Task: estimate the r2SCAN meta-GGA result for Y2Au4ZnIn [R-3m].
Answer: net magnetic moment 0.00 μB per atom

Task: estimate the r2SCAN meta-GGA result for Ba2Mn3P2O2 [I4/mmm].
Answer: net magnetic moment 0.00 μB per atom

Q: What does GGA-PBE give for UBe2Ge2 [I4/mmm]?
A: The net magnetic moment is 0.45 μB per atom.

Task: estimate the r2SCAN meta-GGA result for MnTe2 [R-3m].
Answer: net magnetic moment 1.03 μB per atom

Q: What does r2SCAN+U give for Sr2CrRuO6 [Pmma]?
A: The net magnetic moment is 0.00 μB per atom.

Task: estimate the r2SCAN meta-GGA result for Sr3O2I2 [Pnma].
Answer: net magnetic moment 0.00 μB per atom

Task: estimate the r2SCAN meta-GGA result for CuCdO2 [C2].
Answer: net magnetic moment 0.00 μB per atom

Task: estimate the r2SCAN meta-GGA result for Ti2Ni5Pt [Cmcm].
Answer: net magnetic moment 0.00 μB per atom

Task: estimate the r2SCAN+rVV10 result for Rb2SnSb2 [Ibam].
Answer: net magnetic moment 0.00 μB per atom

Q: What does GGA-PBE give for YFe2Si2 [I4/mmm]?
A: The net magnetic moment is 0.00 μB per atom.

Task: estimate the r2SCAN meta-GGA result for HfNi3B2 [P6/mmm].
Answer: net magnetic moment 0.18 μB per atom

Q: What does r2SCAN meta-GGA give for Sr3BiCrO3 [P63/m]?
A: The net magnetic moment is 0.00 μB per atom.